ordered Ga0.6Al0.4As0.4Sb0.6 (010) (space group Cm, monoclinic) (8.4 Å slab) was studied in PBEsol, where its γ_surf equals 0.6 J m-2. Within PBEsol, Se substituting for P (next to 3 Ga and 1 In) in In2Ga2P3As (space group R3m) (1 in 12) (remark: doubtful) is found to have a substitution energy of 0.1 eV. Within PBEsol, Si2CGe (space group R3m, rhombohedral) is found to have a cell volume per atom of 16 Å^3/atom. Hf2CN (space group P4/mmm, tetragonal) was studied in PBEsol, where its cell volume per atom equals 12 Å^3/atom. Al substituting for Mg (site 1 of 3) in Mg3Zn5O8 (space group P3m1) (1 in 9) was studied in PBEsol (remark: doubtful), where its theoretical largest eigenvalue gap in the neighborhood of the Fermi level equals 0.836 eV. Within r2SCAN, ZrOs2 (space group P63/mmc) is found to have an electronic DOS in a window of about ±0.4 eV centered on the Fermi energy of 0.853 states/eV per atom. An isolated sheet of ordered MoS1.5Se0.5 (space group C2/m, monoclinic) (1-layer) was studied in HSE06@PBE (remark: doubtful), where its CBM depth below vacuum equals 3.5 eV. Within PET-OMat-S (machine-learned potential), As substituting for S (next to 1 Hg and 3 Mg) in MgHgS2 (space group R3m) (1 in 14) is found to have a substitution energy of 2.5 eV.